{"compound": "FeAsS", "space_group": "P21/c", "method": "hybrid DFT (HSE06)", "calculated energy gap [eV]": 1.3, "experimental value": "band gap 0.78 eV"}